{"compound": "TlZnI3", "space_group": "C2/m", "method": "rev-vdW-DF2", "median energy of the optical transitions [eV]": 5.007, "hole mass (harmonic mean over directions) [m_e]": 0.861}